Crystal & Case & Functional & Remark & O K-edge absorption onset shift relative to the same atom without the defect [eV] & O K-edge XAS centroid shift vs. the same atom in the defect-free structure [eV] \\
\hline
InGaZnO4 in a low-density amorphous state at 5.24 g/cm³ & O atom (of a hydroxyl; neighbours Ga at 2.09 Å (which has 5 O), Ga at 2.10 Å (5 O), Zn at 2.15 Å (4 O); H at 0.968 Å; 0.97 Å from the defect) at interstitial H (charge +1; as a hydroxyl; nearest metals Ga at 2.4 Å, Ga at 2.5 Å, Ga at 2.5 Å, Ga at 2.6 Å and Zn at 2.8 Å) & LAK with a full core hole on r2SCAN geometries & such values missed their lab check; a learned potential made the glass & 1.87 & 0.66 \\